trigonal BaZn2As2 (P-3m1), (0001) biaxial strain, ε = -2%; GGA-PBEsol (remark: doubtful: the gap is so narrow that the bands may be inverted); hole mass (harmonic mean over directions): 0.134 m_e
monoclinic C10Br8N2 (P2_1/c), at a pressure of 2 GPa; LDA (remark: doubtful); hole mass (harmonic mean over directions): 2.162 m_e
Te2SeSO8 (Cm), +1% uniaxial strain along [010], other dimensions held; GGA-PBEsol (remark: doubtful); hole mass (harmonic mean over directions): 2.817 m_e
rhombohedral Pb2Be2S3Se (R3m); r²SCAN; hole mass (harmonic mean over directions): 0.411 m_e
monoclinic C6H10S2 (P2_1/c), (001) biaxial strain, ε = +1.5%; r2SCAN+rVV10; hole mass (harmonic mean over directions): 1.612 m_e
GeC (R3m); LAK; hole mass (harmonic mean over directions): 0.397 m_e
tetragonal zirconia, +2.25% [100]/[001] shear strain; HSE06 (remark: doubtful); hole mass (harmonic mean over directions): 1.499 m_e
monoclinic Ag2ZnSiSe2Te2 (C2), uniaxial ε_[100] = +2%, ε_⊥ = 0; r²SCAN (remark: doubtful); hole mass (harmonic mean over directions): 0.263 m_e
BaZrN2 (P4/nmm), -1.5% uniaxial strain along [001]; r²SCAN; hole mass (harmonic mean over directions): 0.541 m_e; energy relative to the unstrained cell: 1.455 meV/atom; uniaxial stress, positive in tension: -1.615 GPa
rhombohedral Ca3In4O9 (R32); r²SCAN (remark: doubtful); hole mass (harmonic mean over directions): 1.653 m_e
CaAl2ZrO6 (P4/mmm), on the lattice of SrAl2ZrO6; AM05; hole mass (harmonic mean over directions): 0.782 m_e
triclinic C32H26P2O4 (P-1); vdW-DF3-opt2 (remark: doubtful); hole mass (harmonic mean over directions): 8.687 m_e